Calculated properties

PBEsol + harmonic transition-state theory on rescaled r2SCAN geometries and vibrations predicts that fluorine diffusing interstitially in Ru [P6₃/mmc] (slowest diffusion direction, parallel to the (001) plane) (remark: not checked against measurements; most of the impurity would be trapped at vacancies, so a measured diffusivity would be lower; reaching this path from the most stable site may cost more) has a log10 of the diffusivity in m²/s (100 °C) of -18.4, a log10 of the diffusivity in m²/s (400 °C) of -13.0, a log10 of the diffusivity in m²/s (800 °C) of -10.5, an activation energy of diffusion (Arrhenius slope at 400 °C) of 0.89 eV and a log10 of the diffusion prefactor D0 in m²/s (400 °C) of -6.4.